{"formula": "hydroxylated m-HfO2(001) (7.6 bridging OH nm⁻²)", "case": "reaction O-AlMe(OiPr)* + H2O → O-Al(OH)(OiPr)* + CH4 (co-reactant's ligand exchange; following O-H* + AlMe2(OiPr) → O-AlMe(OiPr)* + CH4; the grafted Al is bonded to two O and one OH of the surface), simulation box cross-sectional area: 1.06 nm2", "xc": "r2SCAN+rVV10", "theoretical band gap of the thin slab before the reaction step (surface states included) [eV]": 4.25, "theoretical post-reaction bandgap of the thin slab with surface states included and any volatile product desorbed [eV]": 4.60}
{"formula": "bare (110)-oriented GaP substrate", "case": "etch step *GaF2 + F2(g) → *GaF2-F + F (on 1 P), where F is shared with Ga (F2 splitting its F-F bond; once the site has reacted with 2 F2), simulation box with 1.25 nm² in-plane area", "xc": "r2SCAN+rVV10", "remark": "a surface atom is also pulled from its site; its k-points omit Γ, so the gap may be too wide", "theoretical E_gap (thin slab, incl. surface states, products adsorbed) [eV]": 1.82}
{"formula": "hydrogen-passivated Si(100)-2×1 surface with one hydrogen atom on each dimer atom", "case": "etch step F2(g) → F (on the site's neighbour Si) + F (on the site's neighbour Si), with the surface's Si-Si and As-Si parted (the first reaction of F2 near the Si-Si back bond of (*Si)2(*SiH)SiH; doped with As; As in place of a subsurface Si, two bonds from the site), simulation box with 1.18 nm² in-plane area", "xc": "HSE06-D3(BJ)//r2SCAN+rVV10", "remark": "a state is metallic, and so sensitive to the k-mesh; its electronic state is in doubt; its k-points omit Γ, so the gap may be too wide", "theoretical initial thin-slab band gap including surface states [eV]": 0.00}
{"formula": "dimerized Si0.5Ge0.5(100)-(2×1) with all dimer atoms singly capped by hydrogen", "case": "etch step (*Ge)2(*SiH)Ge• + CH2F2(g) → (*Ge)2(*SiH)GeF + CH2F(g) (the dangling bond taking F from CH2F2), simulation box with 1.22 nm² in-plane area", "xc": "HSE06-D3(BJ)//r2SCAN+rVV10", "remark": "its k-points omit Γ, so the gap may be too wide; one random arrangement of the alloy", "theoretical initial thin-slab band gap including surface states [eV]": 1.24, "pre-reaction highest occupied energy level of the slab with respect to vacuum [eV]": -5.15, "vacuum-aligned LUMO level of the starting slab [eV]": -3.92, "theoretical electronic gap of the thin slab model at the TS geometry, counting surface states [eV]": 0.98, "theoretical HOMO–LUMO gap of the thin slab after the step (including surface states, any gaseous product removed) [eV]": 2.04, "highest occupied eigenvalue of the reacted slab, referenced to the vacuum level, with no gas-phase products present [eV]": -5.60}
{"formula": "bare bixbyite In2O3(111)", "case": "etch step *OH + *OH → *O + H2O(g) (H2O forming from OH and a neighbouring OH; once the site has reacted with 2 HBr), 1.78 nm² cell", "xc": "HSE06-D3(BJ)//r2SCAN+rVV10", "theoretical electronic gap of the thin slab model at the TS geometry, counting surface states [eV]": 2.38, "theoretical HOMO–LUMO gap of the thin slab after the step (including surface states, any gaseous product removed) [eV]": 2.36, "highest occupied eigenvalue of the reacted slab, referenced to the vacuum level, with no gas-phase products present [eV]": -7.59, "bottom of the slab's unoccupied states relative to vacuum at the end of the step, with any evolved gas removed [eV]": -5.23}
{"formula": "(101) surface of α-cristobalite SiO2 with 4.9 Q³ silanols per nm²", "case": "reaction Ge-O-H* + Sn(NMe2)4 → Ge-O-Sn(NMe2)3* + HNMe2 (next cycle's ligand exchange; following O-H* + GeCl4 → O-GeCl3* + HCl and then O-GeCl3* + H2O → O-GeCl2(OH)* + HCl and then O-GeCl2(OH)* + H2O → O-GeCl(OH)2* + HCl and then O-GeCl(OH)2* + H2O → O-Ge(OH)3* + HCl; the grafted Ge is bonded to one O of the surface), simulation box cross-sectional area: 1.63 nm2", "xc": "r2SCAN+rVV10", "theoretical post-reaction bandgap of the thin slab with surface states included and any volatile product desorbed [eV]": 3.52}
{"formula": "clean (110) InP", "case": "reaction Ga(CH3)3(g) → Ga(CH3)2* + CH3* (dissociative adsorption; Ga(CH3)2 goes to the P atom and CH3 to the In atom) at two top atoms that face each other across a trough (bare In and bare P), simulation box cross-sectional area: 1.47 nm2", "xc": "r2SCAN+rVV10", "remark": "its k-points omit Γ, so the gap may be too wide", "theoretical band gap of the thin slab before the reaction step (surface states included) [eV]": 1.96, "theoretical E_gap (thin slab, incl. surface states, TS) [eV]": 1.96, "theoretical energy gap of the thin slab including surface states with the products bound to the surface [eV]": 1.93}
{"formula": "bare amorphous InGaZnO4", "case": "etch step COF2(g) → COF (on 1 Ga and 1 O) + F (on 2 Zn), with the surface's O-Ga and In-O formed (COF2 breaking its C-F bond), 1.16 nm² cell", "xc": "r2SCAN+rVV10", "remark": "one patch of a glass that a learned potential made; the saddle covers only a later part of the step", "theoretical electronic gap of the thin slab model at the TS geometry, counting surface states [eV]": 1.96}
{"formula": "β-Si3N4(0001) slab with 6.0 NH2 and 6.0 NH surface sites per nm²", "case": "reaction N-SiH2(NEt2)* + NH3 + NH3 → N-SiH2(NH2)* + HNEt2 + NH3 (co-reactant's ligand exchange; following N-H* + SiH2(NEt2)2 → N-SiH2(NEt2)* + HNEt2; the grafted Si is bonded to one NH of the surface), simulation box cross-sectional area: 1.50 nm2", "xc": "HSE06-D3(BJ)//r2SCAN+rVV10", "theoretical band gap of the thin slab before the reaction step (surface states included) [eV]": 4.20, "vacuum-aligned highest occupied eigenvalue of the initial slab [eV]": -4.97, "E_LUMO − E_vac of the slab before reaction [eV]": -0.77, "theoretical post-reaction bandgap of the thin slab with surface states included and any volatile product desorbed [eV]": 4.30, "E_HOMO (slab, vs. vacuum, after reaction, any gas product removed) [eV]": -5.08, "lowest unoccupied orbital energy of the slab on the vacuum scale after the step, once any gaseous product has left [eV]": -0.78}
{"formula": "otherwise clean AlN(10-10)", "case": "reaction C2H5* + H* → C2H6(g) (recombinative desorption) at two top atoms that face each other across a trough (Al-C2H5 and N-H), 1.23 nm² cell", "xc": "HSE06-D3(BJ)//r2SCAN+rVV10", "remark": "its k-points omit Γ, so the gap may be too wide; the initial surface has a lower form", "theoretical band gap of the thin slab before the reaction step (surface states included) [eV]": 3.42, "vacuum-aligned highest occupied eigenvalue of the initial slab [eV]": -5.89, "E_LUMO − E_vac of the slab before reaction [eV]": -2.47}
{"formula": "OH/H-terminated Ge(100)-(2×1) (one of each per dimer, all OH on one side of the row)", "case": "etch step (*Ge)2(*GeH)Ge(OH) + HF(g) → (*Ge)(*GeH)GeF(OH) + *GeH (HF breaking the Ge-Ge back bond), at the Ge coordinated before reaction to one O (1.80 Å) and three Ge (2.44, 2.45, 2.52 Å), the 2.44 Å bond breaking, 1.28 nm² cell", "xc": "r2SCAN+rVV10", "remark": "its k-points omit Γ, so the gap may be too wide", "theoretical initial thin-slab band gap including surface states [eV]": 1.40, "theoretical electronic gap of the thin slab model at the TS geometry, counting surface states [eV]": 1.25, "theoretical E_gap (thin slab, incl. surface states, products adsorbed) [eV]": 1.42}
{"formula": "amorphous Si2N2O terminated with 1.7 NH2, 3.4 OH and 3.4 NH groups per nm²", "case": "etch step (*O)SiF3 + HCl(g) → *OH + SiClF3(g) (HCl breaking the last Si-O back bond; once the site has reacted with 2 HF; the site also has a dative bond to *NH2), reacting Si with initial Si–F 1.64, 1.64, 1.67 Å, Si–N 1.75 Å and Si–O 1.77 Å, 1.77 Å bond cleaved, 1.18 nm² supercell", "xc": "HSE06-D3(BJ)//r2SCAN+rVV10", "remark": "one patch of a glass that a learned potential made; one site of one small amorphous model; the reference surface relaxed to a lower form; the surface is metastable, as it has a lower form", "theoretical initial thin-slab band gap including surface states [eV]": 5.27, "pre-reaction highest occupied energy level of the slab with respect to vacuum [eV]": -6.76, "vacuum-aligned LUMO level of the starting slab [eV]": -1.49, "theoretical electronic gap of the thin slab model at the TS geometry, counting surface states [eV]": 5.24}
{"formula": "pristine bixbyite Y2O3(111)", "case": "etch step *Y + *OH + HF(g) → *Y-F + H2O(g) (HF turning OH into H2O; once the site has reacted with 1 HF), simulation box with 1.94 nm² in-plane area", "xc": "HSE06-D3(BJ)//r2SCAN+rVV10", "theoretical initial thin-slab band gap including surface states [eV]": 4.37, "pre-reaction highest occupied energy level of the slab with respect to vacuum [eV]": -6.24, "vacuum-aligned LUMO level of the starting slab [eV]": -1.87, "theoretical electronic gap of the thin slab model at the TS geometry, counting surface states [eV]": 4.37, "theoretical HOMO–LUMO gap of the thin slab after the step (including surface states, any gaseous product removed) [eV]": 4.38, "highest occupied eigenvalue of the reacted slab, referenced to the vacuum level, with no gas-phase products present [eV]": -6.40}
{"formula": "clean Si(001)-2×1, calculated in a cell of four dimers", "case": "neutral C atom on Si's site, simulation box cross-sectional area: 1.18 nm2", "xc": "HSE06-D3(BJ)//r2SCAN+rVV10", "remark": "its k-points omit Γ, so the gap may be too wide", "theoretical slab band gap including surface states, C in the second atomic layer [eV]": 0.68, "HOMO energy of the slab with C in the second atomic layer vs. vacuum [eV]": -5.23, "E_LUMO of the slab with C in the second atomic layer, referenced to the vacuum level [eV]": -4.54}
{"formula": "α-Al2O3(0001) hydroxylated to 15.3 bridging OH/nm²", "case": "reaction O-H* + Ge2H6 → O-GeH3* + GeH4 (first ligand exchange; GeH3 = germyl), simulation box cross-sectional area: 1.37 nm2", "xc": "HSE06-D3(BJ)//r2SCAN+rVV10", "theoretical band gap of the thin slab before the reaction step (surface states included) [eV]": 5.66, "vacuum-aligned highest occupied eigenvalue of the initial slab [eV]": -6.32, "E_LUMO − E_vac of the slab before reaction [eV]": -0.67, "theoretical post-reaction bandgap of the thin slab with surface states included and any volatile product desorbed [eV]": 5.61, "E_HOMO (slab, vs. vacuum, after reaction, any gas product removed) [eV]": -6.39, "lowest unoccupied orbital energy of the slab on the vacuum scale after the step, once any gaseous product has left [eV]": -0.78}
{"formula": "GaN(10-10) with each topmost Ga capped by one OH and each topmost N by one H", "case": "etch step *Ga + *NH2 + HBr(g) → *Ga-Br + NH3(g) (HBr turning NH2 into NH3; once the site has reacted with 1 HBr), simulation box with 0.99 nm² in-plane area", "xc": "HSE06-D3(BJ)//r2SCAN+rVV10", "theoretical initial thin-slab band gap including surface states [eV]": 3.83, "pre-reaction highest occupied energy level of the slab with respect to vacuum [eV]": -7.50, "vacuum-aligned LUMO level of the starting slab [eV]": -3.68}